r2SCAN-L predicts that tetragonal BaPtZn3 (space group I4mm, no. 107) has a density of states within about 0.2 eV of the Fermi level of 0.489 states/eV per atom.